Computed values

| Crystal | Space group | Theory | ΔH<sub>f</sub> [eV/atom] |
|---|---|---|---|
| NbMo<sub>2</sub>Ga | P4<sub>2</sub>/mmc | DFT (r2SCAN) | -0.2 |
| Ta<sub>3</sub>V<sub>5</sub>O<sub>20</sub> | P1 | r²SCAN+U | -2.6 |